Within HISS+SOC, CdBeZn2S4 (P3m1, No. 156) (strained +6.75% in shear between [1-100] and [0001]) is found to have a theoretical band gap of 3.40 eV.